Simulation summary

Formula; Symmetry; Case; Functional; dNN(Br–Ga) at q = +2 [angstrom]; Br off-site displacement, q = +2 [angstrom]; dNN(Br–Ga) at q = +1 [angstrom]; Br off-site displacement, q = +1 [angstrom]
beta-Ga2O3; C2/m; Br-for-O substitution, on the 4i site with 3 Ga neighbours at a mean 1.91 Å; DD-RSH-CAM; 2.57; 0.55; 2.42; 0.49